HSE06 hybrid DFT run on monoclinic hafnium oxide, point defect Au_i, with the pure elements as reservoirs (remark: a lower state may be missing; not checked against measurements) finished: formation energy with Fermi level in mid gap = 6.00 eV, most stable charge with Fermi level in mid gap = 1 e, formation energy with Fermi level at valence band top (charge +3) = -1.06 eV, formation energy with Fermi level at valence band top (charge +1) = 3.15 eV, formation energy with Fermi level at valence band top (charge -1) = 10.87 eV